formula & case & method & remark & thermochemical threshold energy at 0 K [eV] \\
\hline
gas-phase ion-pair formation e⁻ + Ta(NtBu)H2 → TaH2⁻ + NtBu⁺ (rearranged) + e⁻ & - & B2GP-PLYP-D3(BJ)//ωB97X-D3(BJ) & not checked against measurements; a ground state's spin is unsure; spin-contaminated & 11.95 \\
gas-phase dissociative electron attachment e⁻ + AlPhCl2 → AlPhCl⁻ + Cl & - & CCSD(T)//ωB97X-D3(BJ) & not checked against measurements & 3.29 \\
gas-phase electron-impact dissociative ionization PHF + e⁻ → F⁺ + PH + 2e⁻ & - & r²SCAN-D4//ωB97X-D3(BJ) & not checked against measurements & 22.20 \\
the gas-phase ion-pair formation e⁻ + Ti(SH)3 → Ti(SH)2⁺ + SH⁻ + e⁻ & - & CCSD(T)//ωB97X-D3(BJ) & not checked against measurements & 8.74 \\
gas-phase ion-pair dissociation e⁻ + SiF$_{2}$(NCO) → SiF(NCO)⁺ + F⁻ + e⁻ & - & r²SCAN-D4//ωB97X-D3(BJ) & not checked against measurements & 11.15 \\
gas-phase dissociative electron attachment e⁻ + BMe2(NMe2) → BMe2 + NMe2⁻ & - & ωB97M-V//ωB97X-D3(BJ) & not checked against measurements & 4.84 \\
gas-phase dissociative electron attachment e⁻ + InCl2(dmp) → InCl2⁻ + dmp & dmp: 3-dimethylaminopropyl & B2GP-PLYP-D3(BJ)//ωB97X-D3(BJ) & not checked against measurements & 0.27 \\
gas-phase ion-pair dissociation e⁻ + MoHCl$_{4}$ → MoHCl$_{3}$⁺ + Cl⁻ + e⁻ & - & CCSD(T)//ωB97X-D3(BJ) & not checked against measurements & 7.63 \\
the gas-phase dissociative ionization e⁻ + IrCp(C2Me2) → IrCp + MeC≡CMe⁺ + 2 e⁻ & C2Me2: 2-butyne & ωB97M-V//ωB97X-D3(BJ) & not checked against measurements & 13.45 \\
electron-induced heterolysis Hf(SiH$_{3}$)Cl$_{3}$ → HfCl$_{3}$⁺ + SiH$_{3}$⁻ in the gas phase & - & CCSD(T)//ωB97X-D3(BJ) & not checked against measurements & 9.07 \\
the gas-phase dissociative ionization e⁻ + TiHCl3 → TiCl3 + H⁺ + 2 e⁻ & - & PBE0-D3(BJ)//ωB97X-D3(BJ) & not checked against measurements & 15.63 \\
the gas-phase dissociative ionization e⁻ + Y(SiH3)3 → Y(SiH3)2 + SiH3⁺ + 2 e⁻ & - & B2GP-PLYP-D3(BJ)//ωB97X-D3(BJ) & not checked against measurements & 10.36 \\